Calculated properties

- aminated m-HfO$_2$(001) with 3.8 bridging NH$_2$/nm² and 3.8 bridging OH/nm², surface O atom (bonded to 2 Hf, and to B of the adsorbate; 0.3 Å below the adsorbate-free surface's top heavy atom) beside intact adsorbed BF3, areal coverage of 0.95 per square nanometer: HSE06 ΔSCF on r²SCAN+rVV10 geometries (remark: its lab check passed, but had no case like this; the surface is metastable, as it has a lower form) O 1s core ionization energy (relative to the vacuum level of the surface with no adsorbate, calibrated using one experimental peak) 535.70 eV, O 1s chemical shift referenced to the substrate's own O 1s line 1.01 eV
- Al(C2H5)(CH3) adsorbed on Al-terminated D023-ZrAl3(110): RPBE//rev-vdW-DF2 (remark: the same calculation in rev-vdW-DF2 missed its lab check; some starts fell apart, so it may be short-lived) reaction energy of formation from solid aluminum, gaseous CH$_4$ and gaseous H$_2$ 2.09 eV
- three-step thermal ALD of Ru on the Ru(0001) surface with sequential RuH$_2$(PF$_3$)$_4$, O$_2$ and CH$_3$OH exposures, doses: 10 Pa for 2 s then 100 Pa for 10 s then 100 Pa for 10 s, with 5 s purges: a mean-field microkinetic model on rev-vdW-DF2 (worse than guessing on published processes) (remark: this model missed its lab check; no growth of Ru, with solid RuO2 favoured; that may be false, as this functional puts deposition too far uphill; a gap in growth may be false, as a full layer can jam in the model) net Ru GPC at 300 °C 0.00 atoms/nm²
- amorphous phase of GeSe$_2$, one N2 molecule, most stable site in a single supercell, center 3.28 Å from the nearest unperturbed host atom, shortest guest–host distance d(N–Se) = 3.33 Å: PBE0-D3(BJ) on r²SCAN+rVV10 geometries (remark: not checked against measurements; a learned potential made the glass) incorporation energy E$_{inc}$ (free-gas reference, negative means bound) -0.17 eV
- N_O near the a-Al$_2$O$_3$/a-InGaZnO$_4$ interface, 2.6 Å into the amorphous Al2O3 from interface 2, at a site bonded to 2 Al, Fermi level at the VBM of amorphous InGaZnO4, against N2 molecules and O2 molecules: DFT-HSE06 (remark: one site in one model; not converged with the cell's size; its depth differs with its charge; not checked against measurements) formation energy (q = +3) 1.43 eV, formation energy (q = +2) 1.95 eV
- inward diffusion of N at the Si-terminated tetragonal WSi2(112) surface, the most weakly bound atom of an adsorbed layer of 9.7 N atoms/nm² (8 per cell), with the others left on the surface, from its most stable site up to 2.15 Å deep to that 2.15 to 4.3 Å deep: BEEF-vdW + harmonic transition-state theory on rescaled rev-vdW-DF2 geometries and vibrations (remark: not checked against measurements; the layer reconstructs the surface, and other reconstructions may be lower) log₁₀ k (T = 200 °C, k in s⁻¹) -20.3, log₁₀ k (T = 300 °C, k in s⁻¹) -14.5, log₁₀ k (T = 400 °C, k in s⁻¹) -10.4
- amorphous In-Ga oxide (In:Ga = 1:5), O atom (bonded to 3 Ga; 2.81 Å from the defect) at an O vacancy holding one H (charge -1; as H on metal; the missing O was bonded to 4 Ga; nearest metals Ga at 1.4 Å, Ga at 1.8 Å, Ga at 2.3 Å, Ga at 2.5 Å and Ga at 3.3 Å): HSE06 on r²SCAN geometries (remark: such values missed their lab check; a learned potential made the glass; it may ionize in a larger cell; metals trap two of the electrons, and in HSE06 such forms are almost never as stable as charge +1; the sign means little, as η is near 1) ¹⁷O quadrupole coupling constant (C_Q) 4.57 MHz
- amorphous indium gallium zinc oxide with an atomic ratio of In:Ga:Zn = 2:1:2, O atom (bonded to 3 In and 1 Zn; 3.45 Å from the defect) at an O vacancy (charge 0; the missing O was bonded to 2 In and 2 Ga; nearest metals In at 1.9 Å, Ga at 2.1 Å, Ga at 2.2 Å, In at 2.4 Å and Zn at 2.9 Å): DFT-r2SCAN (remark: not checked against measurements; a learned potential made the glass; it may ionize in a larger cell; with the core hole its sign may differ) initial-state contribution to the O 1s binding energy shift from the average over O atoms in the defect-free film -0.34 eV, initial-state chemical shift of the O 1s XPS binding energy from the same atom's defect-free value -0.09 eV
- α-Al2O3 (R-3c), Na on Al's site, charge -1, spin 1/2, about C1 symmetry, nucleus: Na with 6 O at 2.04 to 2.25 Å, part of the defect, 2.1 Å from the atom with the most spin: DFT-HSE06 C$_Q$(²³Na) 5.90 MHz, electric field gradient asymmetry parameter 0.47, Voronoi atomic spin population ρ 0.013 electrons, s-orbital spin population in the atom's PAW sphere 0.001 electrons, p-projected spin magnetization within the atom's PAW sphere 0.005 electrons
- H elimination from adsorbed SiH$_2$Cl$_2$ to adsorbed SiHCl$_2$ on Si-terminated IrSi(011) (lattice axes b < a < c) carrying 8.9 Cl/nm², A = 1.57 nm²: optB88-vdW//rev-vdW-DF2 (remark: the same calculation in rev-vdW-DF2 missed its lab check on clean surfaces' barriers) transition-state energy relative to the adsorbed reactant 1.13 eV, apparent activation energy relative to the gas-phase reactant 0.70 eV, change in transition-state energy from the clean surface, with both energies relative to the gas 1.09 eV
- amorphous indium zinc oxide with an atomic In:Zn ratio of 1:2, O atom (bonded to 4 Zn; 2.92 Å from the defect) at an O vacancy holding one H (charge -1; as H on metal; the missing O was bonded to 3 In and 2 Zn; nearest metals In at 1.8 Å, Zn at 2.1 Å, In at 2.3 Å, In at 2.8 Å and Zn at 2.9 Å): LAK on r²SCAN geometries (remark: such values missed their lab check; a learned potential made the glass; it may ionize in a larger cell; metals trap two of the electrons, and in HSE06 such forms are almost never as stable as charge +1) ¹⁷O quadrupole coupling constant (C_Q) 2.81 MHz
- monoclinic ZrO2 (P21/c), F on O's site next to Ga on Zr's site, charge -1, spin 1/2, on the O site with 3 Zr at a mean 2.09 Å, about C1 symmetry, nucleus: Ga with 3 O at 1.92 to 2.07 Å, part of the defect and with the most spin: PBEsol on HSE06 geometries (remark: this charge is never the stable one; the isotropic part lacks core polarization) isotropic hyperfine parameter a(⁶⁹Ga) 6497 MHz, ⁶⁹Ga anisotropic hyperfine parameter b (A∥ = a + 2b) 32.4 MHz
- amorphous indium gallium zinc oxide with an atomic ratio of In:Ga:Zn = 1:3:6, Zn atom (with a share of the trapped electrons; neighbours O at 1.97, 2.03 and 2.12 Å; nearest metal Zn at 2.53 Å; 1.76 Å from the defect) at an O vacancy holding one H (charge -1; as H on metal; the missing O was bonded to 1 In, 1 Ga and 2 Zn; nearest metals Zn at 1.6 Å, Zn at 1.8 Å, Ga at 2.2 Å, In at 2.3 Å and Zn at 2.6 Å): HSE06 ΔSCF on r²SCAN geometries (remark: not checked against measurements; a learned potential made the glass; it may ionize in a larger cell; metals trap two of the electrons, and in HSE06 such forms are almost never as stable as charge +1; without the cell's charged background, about 0.2 eV higher per unit of positive charge) Zn 2p chemical shift in binding energy, referenced to the average of all Zn sites in the defect-free film -0.39 eV
- amorphous Si$_2$N$_2$O with NH$_2$, OH and NH at 1.7, 3.4 and 3.4 per nm² respectively, recoil ejection of Si(NH2) from the surface, 21.56 eV kick of the Si(NH$_2$) group as a whole away from the surface along its normal, attached through 2 Si-O and 1 Si-N bonds, Si 2.33 Å below the topmost atom, 1.18 nm² cell at 0 K, one trajectory: r²SCAN molecular dynamics (remark: a learned potential made the glass) z(5.59 fs) − z(0) for Si(NH$_2$) 0.530 angstrom, z(11.47 fs) − z(0) for Si(NH$_2$) 1.02 angstrom, z(19.14 fs) − z(0) for Si(NH$_2$) 1.52 angstrom, z(29.23 fs) − z(0) for Si(NH$_2$) 2.06 angstrom, z(39.73 fs) − z(0) for Si(NH$_2$) 2.54 angstrom, z(51.73 fs) − z(0) for Si(NH$_2$) 3.02 angstrom
- amorphous phase of InGaZnO$_4$, reaction Zn-O + CH3OH → Zn-OCH3 + H-O of one molecule with one Zn-O bond, for one 1.97 Å Zn–O bond chosen for a low-energy transition state, attacked Zn bonded to 4 O, leaving O bonded to 2 Zn and 2 In at 84°, 113° and 166° to that bond: r²SCAN+rVV10 (remark: barely checked against measurements; a learned potential made the glass; other bonds change too; probably about 0.2 eV too low, to judge by coupled cluster on molecules; the search is unsure in glasses with a metal; the highest of 2 saddles; a higher saddle may lie on the way) E(TS) − E(free molecule) − E(empty glass) 0.76 eV
- GaN(10$\bar{1}$0) (clean surface), surface Ga atom (bonded to 4 N, and to Al of the adsorbate; 1.1 Å below the adsorbate-free surface's top heavy atom) beside reacted AlMe3 (split into CH3Al (on Ga and N) and 2 × CH3 (on Ga)), areal coverage of 1.01 per square nanometer: PBEsol ΔSCF on r²SCAN+rVV10 geometries (remark: its lab check passed, but had no case like this; its calibration, in a metal, may not carry over; other products may be lower) Ga 2p3/2 core ionization energy (relative to the vacuum level of the surface with no adsorbate, calibrated using one experimental peak) 1121.69 eV